Relaxed structures from a DFT study of interstitial Pd in HfZrO4 (P21)

They can include metastable forms and reference structures, such as a clean host or a free molecule. Learned potentials proposed many of the starting structures, and made any amorphous part.

A periodic cell (Hf16O64PdZr16, charge -3, atomic moments summing to 0.7 μB), relaxed in r2SCAN with forces of up to 0.23 eV/Å left:
97
Lattice="-0.0046 0 10.5321 10.0993 0 5.2652 -0.0023 10.1551 5.266" pbc="T T T"
O 2.098 0.589 1.922
Zr 1.184 2.493 2.463
O 2.917 3.18 3.294
O 0.231 1.242 3.821
O 0.211 6.317 3.813
O 5.26 1.278 3.853
O 0.216 3.796 4.061
O 2.867 0.689 4.545
O 2.87 5.748 4.505
O 7.914 0.727 4.57
Hf 3.94 2.526 5.062
Hf 6.219 0.013 5.381
Hf 1.215 5.009 5.413
O 2.275 3.234 5.942
O 2.178 8.265 5.872
O 7.282 3.232 6.019
O 9.928 1.238 6.425
O 4.875 1.258 6.44
O 4.861 6.289 6.427
O 4.912 3.766 6.697
O 2.159 0.655 7.135
O 2.222 5.731 7.143
O 7.21 0.666 7.239
O 7.207 5.708 7.195
Zr 1.205 7.535 7.673
Zr 6.276 7.655 7.655
Zr 1.239 2.493 7.756
Zr 6.26 2.515 7.768
Zr 3.931 5.073 8.039
Zr 8.928 5.066 8.045
Zr 3.851 10.145 8.081
O 2.946 8.226 8.54
O 2.949 3.228 8.599
O 8.015 8.196 8.552
O 7.96 3.223 8.669
O 0.202 1.241 9.127
O 5.121 1.236 9.058
O 0.188 6.259 9.051
O 5.262 6.362 9.09
O 0.392 8.771 9.186
O 0.223 3.749 9.332
O 5.314 3.817 9.335
O 5.245 8.889 9.299
O 2.831 0.708 9.79
O 2.873 5.768 9.801
O 7.909 5.837 9.772
Hf 3.884 7.596 10.302
Hf 8.94 7.579 10.321
Pd 8.299 0.073 10.422
Hf 3.926 2.55 10.355
Hf 8.862 2.615 10.472
Hf 1.143 10.105 10.626
Hf 1.173 5.044 10.653
Hf 6.255 5.138 10.726
O 6.864 1.847 10.805
O 7.259 8.401 11.148
O 2.237 3.242 11.208
O 2.222 8.309 11.184
O 7.683 3.882 11.552
O 9.978 1.266 11.73
O 4.834 6.347 11.704
O 9.926 6.27 11.65
O 4.621 1.225 11.799
O 9.948 8.803 11.845
O 5.005 3.77 11.884
O 4.854 8.892 11.86
O 10.091 3.764 11.982
O 2.176 5.723 12.421
O 7.187 5.99 12.427
O 6.897 0.094 12.632
Zr 6.459 2.276 12.798
Zr 1.187 7.567 12.945
Zr 6.225 7.678 12.964
Zr 8.788 4.969 13.205
Zr 8.971 10.064 13.214
Zr 3.927 5.004 13.283
Zr 3.825 10.126 13.255
O 8.041 8.161 13.689
O 2.879 8.277 13.819
O 7.908 3.246 13.981
O 5.238 6.337 14.336
O 0.191 8.868 14.545
O 5.183 8.854 14.521
O 5.202 3.845 14.643
O 7.917 5.73 15.037
Hf 8.942 7.583 15.487
Hf 8.949 2.521 15.611
Hf 3.857 7.527 15.572
Hf 6.26 5.051 15.945
Hf 1.18 10.114 15.921
Hf 5.912 10.099 15.982
O 7.122 8.048 16.358
O 9.911 6.31 16.934
O 4.725 8.8 17.129
O 9.936 3.772 17.195
O 9.965 8.835 17.165
Zr 8.883 10.119 18.574

A periodic cell (Hf16O64PdZr16, charge +4), relaxed in HSE06 with forces of up to 0.15 eV/Å left:
97
Lattice="-0.0046 0 10.5321 10.0993 0 5.2652 -0.0023 10.1551 5.266" pbc="T T T"
Zr 1.149 2.535 2.487
Zr 3.885 0.019 2.659
O 2.773 3.161 3.47
O 0.178 1.254 3.799
O 5.154 1.273 3.77
O 0.237 6.336 3.832
O 0.152 3.798 4.083
O 2.767 0.602 4.33
O 4.979 3.759 4.63
O 2.743 5.987 4.714
Hf 3.657 2.228 5.213
Hf 1.098 5.097 5.503
O 2.257 3.43 6.042
O 2.253 8.464 6.013
O 7.371 3.262 6.069
O 4.996 1.225 6.409
O 9.956 1.265 6.451
O 4.862 6.334 6.461
O 2.394 0.936 6.868
O 7.341 0.654 7.048
O 5.204 3.857 7.206
O 7.324 5.918 7.187
O 2.138 5.807 7.274
Zr 1.194 2.546 7.687
Zr 1.201 7.601 7.708
Zr 6.236 7.623 7.708
Zr 6.447 2.36 7.759
Zr 3.865 5.039 8.053
Zr 8.956 5.115 8.079
O 2.829 3.208 8.628
O 2.893 8.337 8.554
O 7.926 8.398 8.605
O 7.778 3.485 8.78
O 5.136 1.321 9.046
O 5.194 6.351 9.037
O 0.189 1.249 9.052
O 0.163 6.343 9.124
O 5.271 8.929 9.213
O 0.136 3.786 9.32
O 0.175 8.859 9.288
O 2.742 0.559 9.544
O 7.809 0.904 9.62
O 7.98 5.91 9.79
O 4.807 3.968 9.941
O 2.753 5.869 9.905
Hf 3.635 2.148 10.311
Hf 8.951 7.654 10.328
Hf 3.934 7.75 10.255
Hf 8.93 2.538 10.371
Hf 6.277 0.014 10.628
Hf 0.942 5.09 10.644
Hf 6.295 10.117 10.606
Hf 6.466 5.059 10.688
Hf 1.149 10.082 10.659
O 2.305 3.483 11.199
O 7.273 8.348 11.222
O 7.271 3.3 11.307
Pd 3.689 4.878 11.272
O 2.26 8.391 11.257
O 4.925 6.354 11.527
O 9.955 1.243 11.678
O 4.955 1.312 11.653
O 9.889 6.374 11.752
O 4.914 8.843 11.846
O 9.949 8.893 11.891
O 9.895 3.798 11.967
O 2.386 1.024 12.089
O 7.308 0.774 12.336
O 7.247 5.848 12.429
O 4.97 3.978 12.468
O 2.357 5.676 12.494
Zr 6.301 2.447 13.03
Zr 1.249 7.623 13.017
Zr 6.257 7.608 12.999
Zr 3.912 10.103 13.178
Zr 8.881 5.092 13.349
Zr 8.96 10.105 13.289
O 2.951 8.296 13.819
O 7.919 8.343 13.874
O 7.82 3.357 13.957
Zr 3.832 4.93 13.956
O 5.272 6.332 14.437
O 0.231 8.868 14.525
O 5.282 8.927 14.504
O 7.877 0.804 14.95
O 7.929 5.808 15.126
Hf 8.914 2.489 15.589
Hf 8.895 7.603 15.633
Hf 3.925 7.687 15.639
Hf 1.126 10.11 15.919
Hf 6.291 5.019 16.134
O 7.289 8.446 16.494
O 9.961 6.373 17.037
O 4.903 8.914 17.129
O 9.964 3.81 17.223
O 9.984 8.868 17.192
Zr 8.944 10.129 18.523

A periodic cell (Hf16O64PdZr16, charge +3, net moment 1 μB), relaxed in HSE06 with forces of up to 0.17 eV/Å left:
97
Lattice="-0.0046 0 10.5321 10.0993 0 5.2652 -0.0023 10.1551 5.266" pbc="T T T"
O 2.261 0.866 1.795
Zr 1.192 2.557 2.497
Zr 3.878 0.047 2.745
O 2.857 3.246 3.419
O 0.21 1.288 3.829
O 5.223 1.278 3.822
O 0.23 6.352 3.851
O 0.178 3.816 4.067
O 2.865 0.703 4.508
O 2.831 5.88 4.69
Hf 3.844 2.449 5.184
Hf 1.128 5.085 5.481
O 2.212 3.327 6
O 7.301 3.278 6.024
O 2.208 8.396 5.993
O 4.912 1.208 6.441
O 9.935 1.292 6.484
O 4.869 6.337 6.458
O 4.946 3.771 6.828
O 7.275 0.734 7.144
O 2.22 0.755 7.121
O 2.157 5.809 7.245
O 7.248 5.827 7.22
Zr 1.181 2.534 7.71
Zr 6.313 2.482 7.733
Zr 1.193 7.632 7.724
Zr 6.241 7.622 7.733
Zr 8.95 0.014 8.05
Zr 3.871 5.052 7.996
Zr 8.939 5.105 8.083
O 2.865 3.216 8.576
O 2.877 8.392 8.585
O 7.944 8.359 8.605
O 7.855 3.365 8.696
O 5.2 1.237 9.035
O 5.153 6.36 9.046
O 0.197 1.269 9.112
O 0.155 6.37 9.131
O 0.154 3.809 9.32
O 0.189 8.899 9.301
O 5.278 8.923 9.269
O 5.097 3.826 9.57
O 2.834 0.574 9.709
O 7.902 0.79 9.767
O 2.709 5.888 9.823
O 7.966 5.876 9.812
Hf 3.791 2.248 10.223
Hf 3.912 7.742 10.276
Hf 8.957 7.655 10.348
Hf 8.948 2.534 10.369
Hf 6.428 5.032 10.695
Hf 0.944 5.112 10.668
Hf 1.188 10.142 10.685
Hf 6.282 10.142 10.666
O 2.283 3.381 11.146
Pd 3.682 4.838 11.124
O 7.28 8.369 11.242
O 7.293 3.287 11.288
O 2.236 8.374 11.256
O 4.879 6.345 11.568
O 4.912 1.314 11.687
O 9.931 1.267 11.718
O 9.904 6.372 11.756
O 4.913 8.835 11.886
O 9.937 8.909 11.922
O 9.914 3.818 11.956
O 4.988 3.949 12.262
O 7.254 0.739 12.427
O 7.24 5.838 12.448
O 2.199 5.694 12.475
Zr 6.274 2.504 13.048
Zr 1.206 7.639 13.004
Zr 6.281 7.623 13.007
Zr 3.873 10.064 13.217
Zr 8.904 5.094 13.336
Zr 3.859 5.045 13.725
O 2.932 8.246 13.842
O 7.888 3.312 13.918
O 7.925 8.367 13.876
O 5.281 6.355 14.429
O 0.224 8.889 14.552
O 5.265 8.896 14.556
O 5.172 3.791 14.82
O 7.915 0.767 15.04
O 7.936 5.829 15.112
Hf 8.916 2.513 15.62
Hf 8.911 7.657 15.626
Hf 3.908 7.683 15.665
Hf 6.266 10.153 15.942
Hf 6.291 5.075 16.033
Hf 1.136 10.141 15.967
O 7.248 8.382 16.505
O 9.887 6.383 17.041
O 9.947 3.82 17.218
O 4.881 8.914 17.188
O 9.95 8.893 17.191
Zr 8.937 10.152 18.563

A periodic cell (Hf16O64PdZr16, charge +2), relaxed in HSE06 with forces of up to 0.11 eV/Å left:
97
Lattice="-0.0046 0 10.5321 10.0993 0 5.2652 -0.0023 10.1551 5.266" pbc="T T T"
O 2.228 0.822 1.845
Zr 1.191 2.561 2.481
Zr 3.879 0.042 2.751
O 2.865 3.253 3.385
O 0.217 1.293 3.827
O 5.229 1.277 3.816
O 0.179 6.368 3.887
O 0.2 3.827 4.059
O 2.874 0.707 4.524
O 2.837 5.858 4.677
Hf 3.866 2.482 5.151
Hf 1.127 5.088 5.473
O 2.197 3.305 5.978
O 7.277 3.284 5.99
O 2.201 8.391 5.989
O 4.904 1.228 6.437
O 9.937 1.297 6.468
O 4.868 6.346 6.454
O 4.894 3.785 6.72
O 2.209 0.753 7.142
O 7.269 0.727 7.151
O 2.162 5.812 7.228
O 7.215 5.786 7.219
Zr 1.185 2.545 7.71
Zr 6.281 2.53 7.723
Zr 1.184 7.637 7.728
Zr 6.237 7.612 7.736
Zr 8.942 0.028 8.043
Zr 3.88 5.053 7.981
Zr 8.932 5.093 8.076
O 2.897 3.241 8.556
O 7.957 3.279 8.618
O 7.936 8.348 8.601
O 2.875 8.389 8.585
O 5.228 1.187 9.023
O 0.195 1.281 9.106
O 5.153 6.337 9.059
O 0.141 6.378 9.134
O 5.319 3.712 9.322
O 0.161 3.828 9.321
O 0.192 8.906 9.299
O 5.27 8.912 9.28
O 2.85 0.641 9.735
O 7.928 0.749 9.796
O 7.932 5.848 9.804
O 2.687 5.918 9.806
Hf 3.89 2.316 10.177
Hf 3.894 7.731 10.289
Hf 8.958 2.532 10.351
Hf 8.948 7.648 10.35
Hf 6.368 5.006 10.659
Hf 0.959 5.137 10.696
Hf 1.19 10.149 10.691
Hf 6.274 10.148 10.678
O 2.294 3.355 11.125
Pd 3.67 4.821 11.085
O 7.262 8.361 11.236
O 7.291 3.268 11.252
O 2.229 8.385 11.259
O 4.852 6.329 11.581
O 4.907 1.298 11.676
O 9.936 1.275 11.723
O 9.896 6.373 11.765
O 9.916 3.821 11.949
O 4.901 8.836 11.9
O 9.93 8.911 11.926
O 4.983 3.897 12.17
O 7.246 0.722 12.433
O 7.226 5.821 12.427
O 2.054 5.771 12.566
Zr 6.27 2.506 13.029
Zr 1.19 7.615 13.013
Zr 6.277 7.611 12.998
Zr 3.866 10.067 13.234
Zr 8.94 -0.001 13.301
Zr 8.899 5.098 13.326
Zr 3.811 5.074 13.636
O 7.902 3.297 13.892
O 2.905 8.278 13.864
O 7.916 8.367 13.865
O 5.247 6.35 14.4
O 0.2 8.903 14.57
O 5.255 8.873 14.568
O 5.188 3.801 14.726
O 7.915 0.761 15.048
O 7.907 5.838 15.082
Hf 8.917 2.524 15.612
Hf 8.908 7.665 15.615
Hf 3.898 7.669 15.658
Hf 6.262 10.136 15.941
Hf 6.259 5.077 15.992
Hf 1.152 10.153 15.961
O 7.231 8.353 16.505
O 9.823 6.384 17.029
O 9.945 3.817 17.2
O 4.873 8.903 17.195
O 9.931 8.895 17.184

A periodic cell (Hf16O64PdZr16, charge +1, net moment 1 μB), relaxed in HSE06 with forces of up to 0.14 eV/Å left:
97
Lattice="-0.0046 0 10.5321 10.0993 0 5.2652 -0.0023 10.1551 5.266" pbc="T T T"
O 2.205 0.761 1.883
Zr 1.201 2.561 2.453
Zr 3.879 0.041 2.767
O 2.888 3.258 3.357
O 0.212 1.279 3.83
O 5.237 1.28 3.83
O 0.18 6.366 3.871
O 0.211 3.823 4.041
O 2.879 0.725 4.542
O 2.859 5.846 4.628
Hf 3.869 2.506 5.138
Hf 1.192 0 5.422
Hf 6.267 0.011 5.42
Hf 1.151 5.09 5.445
O 2.196 3.297 5.968
O 7.262 3.276 5.984
O 2.2 8.369 5.982
O 4.897 1.259 6.449
O 9.918 1.284 6.473
O 4.863 6.353 6.474
O 4.887 3.805 6.717
O 7.259 0.726 7.164
O 2.197 0.752 7.157
O 2.175 5.802 7.183
O 7.213 5.791 7.221
Zr 1.181 2.547 7.711
Zr 6.271 2.539 7.729
Zr 1.21 7.619 7.744
Zr 6.238 7.617 7.742
Zr 3.874 5.066 8.009
Zr 8.938 0.014 8.051
Zr 8.923 5.093 8.077
O 2.893 3.249 8.564
O 7.966 3.268 8.606
O 7.941 8.341 8.601
O 2.887 8.411 8.588
O 5.219 1.196 9.039
O 0.192 1.28 9.11
O 5.165 6.336 9.092
O 0.113 6.373 9.112
O 5.331 3.711 9.319
O 0.173 3.826 9.305
O 0.2 8.892 9.314
O 5.273 8.904 9.293
O 2.632 6.016 9.707
O 2.85 0.635 9.754
O 7.922 0.748 9.802
O 7.925 5.84 9.816
Hf 3.87 2.331 10.21
Hf 8.962 2.535 10.342
Hf 3.894 7.707 10.311
Hf 8.943 7.635 10.362
Hf 6.329 5.022 10.695
Hf 0.981 5.128 10.678
Pd 3.604 4.794 11.009
O 2.171 3.191 11.153
O 7.269 8.381 11.238
O 7.315 3.277 11.252
O 2.232 8.396 11.264
O 4.898 1.294 11.69
O 9.931 1.276 11.727
O 4.902 6.397 11.68
O 9.915 6.364 11.748
O 9.93 3.823 11.937
O 4.899 8.886 11.902
O 9.944 8.896 11.946
O 5.048 3.888 12.148
O 7.244 0.707 12.434
O 7.251 5.839 12.436
O 2.07 5.772 12.534
Zr 6.283 2.508 13.03
Zr 1.194 7.614 13.003
Zr 6.249 7.621 12.985
Zr 3.859 10.088 13.248
Zr 8.902 5.094 13.314
Zr 3.861 5.078 13.552
O 7.921 3.289 13.89
O 2.905 8.283 13.86
O 7.92 8.363 13.87
O 5.263 6.354 14.417
O 0.197 8.899 14.582
O 5.25 8.874 14.569
O 5.205 3.809 14.707
O 7.915 0.765 15.052
O 7.909 5.821 15.094
Hf 8.924 2.535 15.62
Hf 8.899 7.654 15.61
Hf 3.893 7.656 15.653
Hf 6.254 10.138 15.945
Hf 6.253 5.083 15.995
Hf 1.156 10.152 15.976
O 7.226 8.347 16.506
O 9.841 6.381 17.015
O 9.911 3.83 17.192
O 4.875 8.904 17.2
O 9.932 8.896 17.192
Zr 8.938 10.152 18.575

A periodic cell (Hf16O64PdZr16), relaxed in HSE06 with forces of up to 0.19 eV/Å left:
97
Lattice="-0.0046 0 10.5321 10.0993 0 5.2652 -0.0023 10.1551 5.266" pbc="T T T"
O 2.068 0.478 2.07
Zr 1.201 2.508 2.474
Zr 3.873 0.002 2.813
O 2.888 3.264 3.326
O 5.238 1.287 3.846
O 0.189 1.308 3.873
O 0.173 6.392 3.876
O 0.191 3.853 4.059
O 2.879 0.752 4.578
O 2.881 5.818 4.61
Hf 3.871 2.549 5.118
Hf 1.174 0.043 5.434
Hf 6.258 0.027 5.419
Hf 1.164 5.117 5.444
O 2.163 8.32 5.944
O 2.175 3.296 5.958
O 7.273 3.303 5.986
O 4.882 1.281 6.442
O 9.841 1.302 6.523
O 4.844 6.361 6.507
O 4.873 3.823 6.708
O 2.166 0.75 7.193
O 7.227 0.726 7.172
O 2.157 5.79 7.212
O 7.191 5.79 7.241
Zr 1.164 2.581 7.713
Zr 6.256 2.556 7.721
Zr 1.215 7.682 7.715
Zr 6.219 7.614 7.768
Zr 8.922 0.042 8.056
Zr 3.851 5.064 8.075
Zr 8.911 5.105 8.105
O 2.893 3.201 8.554
O 7.974 3.252 8.587
O 2.913 8.347 8.608
O 7.932 8.361 8.607
O 5.253 1.175 9.017
O 0.2 1.329 9.141
O 0.09 6.463 9.089
O 5.181 6.321 9.153
O 5.306 3.73 9.314
O 0.196 3.894 9.313
O 0.193 8.939 9.313
O 5.254 8.891 9.317
O 2.927 0.464 9.765
O 7.918 0.742 9.828
O 7.901 5.824 9.839
O 2.69 6 9.751
Hf 3.89 2.235 10.183
Hf 8.937 2.57 10.359
Hf 8.933 7.649 10.369
Hf 3.867 7.652 10.362
Hf 0.886 5.31 10.637
Hf 1.176 0.071 10.75
Hf 6.207 5.046 10.719
Pd 3.147 4.389 11.104
O 2.131 2.501 11.191
O 7.283 3.283 11.247
O 7.253 8.383 11.236
O 2.203 8.428 11.259
O 4.881 1.27 11.717
O 9.91 6.387 11.748
O 9.912 1.321 11.755
O 4.853 6.391 11.767
O 9.914 3.857 11.939
O 4.897 8.891 11.9
O 9.913 8.921 11.929
O 5.063 3.901 12.131
O 7.238 0.71 12.448
O 7.229 5.851 12.448
O 2.07 5.866 12.494
Zr 6.278 2.534 13.037
Zr 6.227 7.637 12.988
Zr 1.17 7.665 13.017
Zr 3.849 10.071 13.229
Zr 8.934 0.037 13.342
Zr 8.886 5.132 13.299
Zr 3.88 5.129 13.448
O 2.931 8.235 13.824
O 7.945 3.301 13.886
O 7.908 8.382 13.873
O 5.275 6.365 14.432
O 0.199 8.945 14.597
O 5.254 8.868 14.573
O 5.222 3.828 14.678
O 7.914 0.799 15.071
O 7.924 5.831 15.117
Hf 8.955 2.583 15.638
Hf 3.883 7.649 15.647
Hf 8.869 7.721 15.606
Hf 6.233 5.104 16.001
Hf 6.246 10.133 15.962
O 7.196 8.344 16.523
O 9.773 6.472 17.058
O 9.998 3.885 17.176
O 4.86 8.894 17.214
O 9.908 8.955 17.192

A periodic cell (Hf16O64PdZr16, charge -1, net moment 1 μB), relaxed in HSE06 with forces of up to 0.17 eV/Å left:
97
Lattice="-0.0046 0 10.5321 10.0993 0 5.2652 -0.0023 10.1551 5.266" pbc="T T T"
O 2.118 0.767 1.933
Zr 1.101 2.607 2.44
O 2.841 3.218 3.278
O 5.191 1.198 3.752
O 0.104 1.341 3.818
O 0.073 6.488 3.823
O 0.162 3.919 4.029
O 2.93 0.342 4.484
O 7.876 0.768 4.544
Hf 3.747 2.197 4.897
Hf 6.192 0.013 5.409
Hf 0.887 5.319 5.393
Hf 1.141 0.11 5.479
O 1.823 2.171 5.67
Pd 3.14 4.327 5.896
O 7.255 3.28 5.963
O 2.172 8.458 5.977
O 4.808 1.308 6.446
O 9.868 1.346 6.461
O 4.837 6.406 6.471
O 5.104 3.96 6.916
O 7.18 0.721 7.16
O 2.03 5.923 7.225
O 7.219 5.875 7.166
O 2.033 0.463 7.364
Zr 1.201 2.522 7.609
Zr 6.197 7.638 7.709
Zr 1.13 7.699 7.737
Zr 6.252 2.549 7.776
Zr 3.813 10.067 7.935
Zr 8.881 0.047 8.048
Zr 8.867 5.162 8.037
Zr 3.841 0.011 8.085
Zr 3.826 5.113 8.186
O 2.921 8.206 8.52
O 2.858 3.207 8.603
O 7.903 3.336 8.616
O 7.887 8.383 8.59
O 5.201 1.298 9.111
O 0.167 1.357 9.111
O 0.14 6.427 9.143
O 5.247 6.369 9.15
O 0.148 3.9 9.302
O 5.241 8.878 9.281
O 0.161 8.977 9.308
O 5.172 3.831 9.438
O 7.855 0.817 9.782
O 7.894 5.85 9.848
O 2.866 0.731 9.865
O 2.839 5.819 9.879
Hf 8.841 7.739 10.329
Hf 3.821 2.555 10.392
Hf 8.923 2.602 10.357
Hf 3.848 7.668 10.354
Hf 6.218 0.045 10.681
Hf 1.129 0.079 10.677
Hf 1.12 5.137 10.703
Hf 6.197 5.113 10.725
O 2.122 3.306 11.217
O 7.223 3.304 11.244
O 2.124 8.308 11.197
O 7.163 8.374 11.239
O 4.834 1.289 11.712
O 9.719 1.303 11.796
O 4.804 6.381 11.755
O 9.74 6.493 11.795
O 9.939 3.901 11.881
O 4.826 8.92 11.926
O 9.867 8.982 11.895
O 4.83 3.837 11.986
O 7.156 0.727 12.449
O 2.112 5.796 12.479
O 7.151 5.81 12.492
Zr 6.203 2.571 12.996
Zr 6.177 7.63 13.013
Zr 1.181 7.706 12.964
Zr 8.885 0.07 13.315
Zr 3.809 5.082 13.345
Zr 8.88 5.136 13.364
O 7.917 3.289 13.843
O 2.889 8.339 13.858
O 7.894 8.369 13.857
O 5.152 6.337 14.397
O 5.234 3.747 14.592
O 5.223 8.901 14.57
O 0.157 8.97 14.566
O 2.672 5.989 15.021
O 7.871 5.845 15.097
Hf 8.915 2.601 15.59
Hf 3.83 7.653 15.62
Hf 8.906 7.678 15.625
Hf 6.176 5.048 15.974
O 7.222 8.406 16.489
O 9.874 6.413 17.01
O 4.863 8.895 17.147
O 9.863 3.883 17.19
O 9.879 8.943 17.183

A periodic cell (Hf16O64PdZr16, charge -2), relaxed in HSE06:
97
Lattice="-0.0046 0 10.5321 10.0993 0 5.2652 -0.0023 10.1551 5.266" pbc="T T T"
Zr 1.081 2.77 2.469
Pd 1.802 0.297 2.58
O 2.841 3.258 3.39
O 5.285 1.342 3.942
O 0.136 1.359 3.9
O 0.157 6.379 3.904
O 0.144 3.879 4.107
O 7.859 0.7 4.607
O 2.879 5.683 4.634
O 2.911 0.704 4.664
Hf 3.832 2.575 5.139
Hf 1.155 0.029 5.493
Hf 6.193 0.056 5.525
Hf 1.158 5.097 5.537
O 1.937 7.934 5.847
O 7.166 3.259 5.994
O 2.14 3.195 6.052
O 9.879 1.378 6.519
O 4.852 6.41 6.487
O 4.825 1.339 6.552
O 4.839 3.882 6.705
O 7.188 5.795 7.209
O 2.123 0.564 7.285
O 7.181 0.751 7.256
O 2.108 5.758 7.273
Zr 6.274 7.609 7.745
Zr 1.169 7.651 7.699
Zr 6.176 2.597 7.77
Zr 1.269 2.469 7.932
Zr 8.916 0.052 8.051
Zr 8.874 5.138 8.127
Zr 3.867 5.21 8.089
Zr 4.16 10.138 8.088
O 7.903 3.293 8.64
O 2.896 3.507 8.613
O 2.983 8.216 8.552
O 7.95 8.318 8.622
O 0.17 6.379 9.143
O 5.112 1.312 9.189
O 5.257 6.403 9.172
O 5.241 3.865 9.347
O 0.179 8.953 9.316
O 0.174 3.808 9.388
O 5.298 8.915 9.368
O 2.296 1.493 9.641
O 7.87 0.766 9.85
O 7.882 5.845 9.866
O 2.873 5.858 9.909
Hf 8.916 2.569 10.426
Hf 3.793 2.668 10.377
Hf 3.852 7.66 10.39
Hf 8.943 7.67 10.393
Hf 6.169 0.037 10.683
Hf 6.201 5.125 10.742
Hf 1.135 5.152 10.707
O 2.114 8.323 11.184
O 7.208 3.3 11.268
O 7.198 8.352 11.252
O 2.173 3.447 11.351
O 4.806 1.336 11.775
O 9.897 1.289 11.762
O 4.839 6.396 11.77
O 9.831 6.351 11.801
O 9.814 8.925 11.875
O 9.899 3.815 12.011
O 4.836 3.877 11.979
O 4.829 8.945 11.965
O 7.146 0.757 12.479
O 2.051 5.754 12.518
O 7.191 5.777 12.503
Zr 6.193 2.622 13.019
Zr 1.136 7.619 12.987
Zr 6.232 7.636 13.007
Zr 8.847 0.017 13.301
Zr 3.798 5.134 13.373
Zr 8.913 5.086 13.362
Zr 3.833 10.07 13.459
O 2.99 8.005 13.674
O 7.976 8.334 13.843
O 7.868 3.3 13.914
O 10.05 1.292 14.332
O 5.207 6.359 14.416
O 0.212 8.904 14.517
O 5.42 8.865 14.514
O 5.193 3.847 14.6
O 7.886 5.841 15.127
O 3.295 9.653 15.416
Hf 3.812 7.649 15.592
Hf 8.91 7.666 15.614
Hf 8.875 2.525 15.654
Hf 1.334 10.085 15.838
Hf 6.178 5.102 15.965
O 7.273 8.398 16.527
O 9.864 6.418 17.034
O 9.804 3.922 17.203
O 4.973 8.89 17.237
O 9.884 8.928 17.185

A periodic cell (Hf16O64PdZr16, charge -3, net moment 1 μB), relaxed in HSE06 with forces of up to 0.13 eV/Å left:
97
Lattice="-0.0046 0 10.5321 10.0993 0 5.2652 -0.0023 10.1551 5.266" pbc="T T T"
Pd 1.767 0.363 2.473
Zr 1.111 2.84 2.48
O 2.843 3.325 3.416
O 5.263 1.332 3.929
O 0.159 1.367 3.901
O 0.157 6.386 3.902
O 0.127 3.897 4.138
O 7.852 0.705 4.604
O 2.888 5.701 4.639
O 2.907 0.702 4.665
Hf 3.836 2.569 5.137
Hf 1.153 0.026 5.462
Hf 6.189 0.055 5.518
Hf 1.164 5.123 5.554
O 1.914 7.909 5.804
O 7.165 3.253 5.998
O 2.147 3.197 6.051
O 4.824 1.339 6.547
O 9.865 1.389 6.538
O 4.857 6.406 6.496
O 4.844 3.879 6.718
O 7.19 5.802 7.215
O 2.118 0.55 7.268
O 7.178 0.74 7.255
O 2.125 5.762 7.273
Zr 1.189 7.719 7.702
Zr 6.177 2.586 7.779
Zr 6.255 7.617 7.757
Zr 1.277 2.466 7.924
Zr 8.94 0.056 8.045
Zr 8.873 5.142 8.132
Zr 3.861 5.212 8.104
Zr 4.081 10.11 8.085
O 3.068 8.126 8.547
O 7.902 3.292 8.638
O 2.899 3.501 8.612
O 7.943 8.317 8.62
O 5.111 1.302 9.18
O 0.177 6.391 9.155
O 5.281 6.386 9.189
O 0.181 3.812 9.386
O 5.239 3.846 9.369
O 0.124 8.945 9.35
O 5.302 8.916 9.371
O 2.306 1.474 9.603
O 7.87 0.775 9.844
O 2.888 5.836 9.928
O 7.884 5.832 9.874
Hf 3.779 2.644 10.396
Hf 8.922 2.57 10.428
Hf 3.865 7.647 10.394
Hf 8.936 7.666 10.392
Hf 6.172 0.035 10.683
Hf 1.127 5.171 10.699
Hf 6.204 5.109 10.753
O 2.109 8.311 11.163
O 7.176 8.336 11.241
O 7.216 3.295 11.274
O 2.171 3.467 11.334
O 4.837 1.322 11.757
O 9.904 1.29 11.755
O 4.843 6.385 11.783
O 9.828 6.357 11.806
O 9.759 8.929 11.836
O 9.91 3.818 12.023
O 4.838 3.865 12
O 4.823 8.946 11.964
O 7.163 0.756 12.475
O 2.049 5.757 12.521
O 7.195 5.773 12.51
Zr 6.194 2.603 13.029
Zr 1.134 7.627 12.981
Zr 6.236 7.64 13.005
Zr 8.855 0.017 13.302
Zr 3.806 5.147 13.382
Zr 8.927 5.096 13.364
Zr 3.827 10.071 13.458
O 2.993 8.009 13.669
O 7.964 8.323 13.841
O 7.871 3.299 13.915
O 10.049 1.299 14.331
O 5.218 6.362 14.428
O 0.204 8.903 14.498
O 5.417 8.865 14.511
O 5.202 3.845 14.612
O 7.891 5.828 15.135
O 3.303 9.648 15.42
Hf 3.815 7.647 15.599
Hf 8.896 7.662 15.621
Hf 8.883 2.529 15.661
Hf 1.344 10.058 15.827
Hf 6.181 5.096 15.978
O 7.264 8.399 16.534
O 9.861 6.427 17.044
O 9.787 3.94 17.186
O 4.964 8.887 17.23
O 9.882 8.93 17.188
